DFT results

DFT-PBEsol run on Co1 Hf1 Mn1 Rh1 (F-43m) finished: volume per atom = 14.3 A^3/atom
SevenNet-l3i5 (machine-learned potential) run on Ca1 O6 Pb2 Ru1 (R-3) finished: bulk modulus B = 97 GPa
DFT-r2SCAN run on Au1 Ge1 Sr2 (Amm2) finished: λ_ep = 0.459, mean free path of electrons at room temperature = 4.471 nm
DFT-PBEsol run on Ga1 Mn2 Ti1 (Fm-3m), -2.4% (001) biaxial strain (remark: without LO-TO splitting) finished: highest Γ-point phonon frequency = 305 cm-1